compound & space group & theory & result \\
\hline
YCoBC & P4/nmm & DFT (r2SCAN) & mean Bader basin volume (Y) 13.1 Å³; mean Bader basin volume (Co) 12.2 Å³; mean Bader basin volume (B) 7.2 Å³; mean Bader basin volume (C) 16.1 Å³ \\
Y$_{6}$Ge$_{2}$SbTe$_{3}$ & C2/m & r2SCAN+rVV10 & mean Bader basin volume (Y) 16.7 Å³; mean Bader basin volume (Ge) 36.3 Å³; mean Bader basin volume (Sb) 40.5 Å³; mean Bader basin volume (Te) 41.2 Å³ \\
TiPdZn$_{2}$ & F$\bar{4}$3m & DFT (r2SCAN) & mean Bader basin volume (Ti) 10.3 Å³; mean Bader basin volume (Pd) 19.8 Å³; mean Bader basin volume (Zn) 13.9 Å³ \\
Ba2ScNbS6 & R-3m & DFT (r2SCAN) & mean Bader basin volume (Ba) 27.6 Å³; mean Bader basin volume (Sc) 9.6 Å³; mean Bader basin volume (Nb) 11.5 Å³; mean Bader basin volume (S) 28.3 Å³ \\
Fe$_{5}$Al$_{3}$ & Cmmm & DFT (r2SCAN) & mean Bader basin volume (Fe) 15.3 Å³; mean Bader basin volume (Al) 7.9 Å³ \\
SrCaPtGa & Amm2 & DFT (r2SCAN) & mean Bader basin volume (Sr) 21.3 Å³; mean Bader basin volume (Ca) 16.5 Å³; mean Bader basin volume (Pt) 39.0 Å³; mean Bader basin volume (Ga) 31.4 Å³ \\
M23C6-type Mo$_{2}$Cr$_{21}$C$_{6}$ & - & DFT (r2SCAN) & mean Bader basin volume (Mo) 15.5 Å³; mean Bader basin volume (Cr) 10.3 Å³; mean Bader basin volume (C) 9.9 Å³ \\
Sr$_{12}$Zn$_{5}$In & Immm & DFT (r2SCAN) & mean Bader basin volume (Sr) 30.3 Å³; mean Bader basin volume (Zn) 50.1 Å³; mean Bader basin volume (In) 77.4 Å³ \\
CaY$_{3}$Ni$_{14}$ & R3m & DFT (r2SCAN) & mean Bader basin volume (Ca) 11.9 Å³; mean Bader basin volume (Y) 14.3 Å³; mean Bader basin volume (Ni) 13.8 Å³ \\
MnFe$_{2}$AlC & C2/m & DFT (r2SCAN) & mean Bader basin volume (Mn) 12.1 Å³; mean Bader basin volume (Fe) 12.4 Å³; mean Bader basin volume (Al) 11.3 Å³; mean Bader basin volume (C) 9.3 Å³ \\
TlHgAs3S6 & P21/c & DFT (r2SCAN) & mean Bader basin volume (Tl) 32.4 Å³; mean Bader basin volume (Hg) 23.3 Å³; mean Bader basin volume (As) 21.2 Å³; mean Bader basin volume (S) 27.8 Å³ \\
ordered SrI$_{1.5}$Br$_{0.5}$ & C2/m & r2SCAN+rVV10 & mean Bader basin volume (Sr) 20.3 Å³; mean Bader basin volume (I) 54.5 Å³; mean Bader basin volume (Br) 38.9 Å³ \\
LuBiO3 & R-3 & DFT (r2SCAN) & mean Bader basin volume (Lu) 12.5 Å³; mean Bader basin volume (Bi) 18.9 Å³; mean Bader basin volume (O) 14.3 Å³ \\
Bi$_{4}$PdO$_{7}$ & C2/m & DFT (r2SCAN) & mean Bader basin volume (Bi) 17.6 Å³; mean Bader basin volume (Pd) 16.5 Å³; mean Bader basin volume (O) 12.9 Å³ \\
CuNiI$_{4}$ & C2 & r2SCAN+U+rVV10 & mean Bader basin volume (Cu) 15.8 Å³; mean Bader basin volume (Ni) 15.0 Å³; mean Bader basin volume (I) 41.3 Å³ \\
SrCa$_{2}$SnO & P4/mmm & DFT (r2SCAN) & mean Bader basin volume (Sr) 19.0 Å³; mean Bader basin volume (Ca) 15.0 Å³; mean Bader basin volume (Sn) 54.6 Å³; mean Bader basin volume (O) 16.6 Å³ \\
CsPbBr$_{2}$Cl & Cmcm & r2SCAN+rVV10 & mean Bader basin volume (Cs) 37.4 Å³; mean Bader basin volume (Pb) 25.1 Å³; mean Bader basin volume (Br) 41.1 Å³; mean Bader basin volume (Cl) 36.2 Å³ \\
Pd$_{5}$PtSn$_{4}$ & Immm & DFT (r2SCAN) & mean Bader basin volume (Pd) 18.6 Å³; mean Bader basin volume (Pt) 21.3 Å³; mean Bader basin volume (Sn) 17.5 Å³ \\
IrPdCuSn & F$\bar{4}$3m & DFT (r2SCAN) & mean Bader basin volume (Ir) 19.3 Å³; mean Bader basin volume (Pd) 15.9 Å³; mean Bader basin volume (Cu) 11.1 Å³; mean Bader basin volume (Sn) 14.3 Å³ \\
IrPtCuGa & F-43m & DFT (r2SCAN) & mean Bader basin volume (Ir) 17.4 Å³; mean Bader basin volume (Pt) 17.3 Å³; mean Bader basin volume (Cu) 9.7 Å³; mean Bader basin volume (Ga) 9.8 Å³ \\
Ba$_{3}$InAlSn$_{2}$ & Imm2 & DFT (r2SCAN) & mean Bader basin volume (Ba) 32.7 Å³; mean Bader basin volume (In) 37.2 Å³; mean Bader basin volume (Al) 23.9 Å³; mean Bader basin volume (Sn) 50.6 Å³ \\
Ca3Ir4Ge13 & Pm-3n & DFT (r2SCAN) & mean Bader basin volume (Ca) 12.9 Å³; mean Bader basin volume (Ir) 21.9 Å³; mean Bader basin volume (Ge) 18.7 Å³ \\
LaMg$_{3}$Ru & P2$_{1}$/m & DFT (r2SCAN) & mean Bader basin volume (La) 24.7 Å³; mean Bader basin volume (Mg) 16.6 Å³; mean Bader basin volume (Ru) 42.3 Å³ \\
MnH10C8O12 & P-1 & r2SCAN+U+rVV10 & mean Bader basin volume (Mn) 10.0 Å³; mean Bader basin volume (H) 1.5 Å³; mean Bader basin volume (C) 7.3 Å³; mean Bader basin volume (O) 16.5 Å³ \\